First-principles data

PBEsol (partly with r²SCAN force constants) + T-matrix gives Rh on C's site in 4H-SiC (space group P63mc) (4H polytype, quasi-cubic (k) C site, charge -1, Rh relaxed off the site) (remark: not checked against measurements; the defect's scattering is probably a little low; a charged defect's resonance can depend on the cell's size; from a small supercell, whose images affect the defect strongly) a lowest resonant phonon-scattering frequency (sharp or broad, from the scattering phase shifts) of 4.2 THz.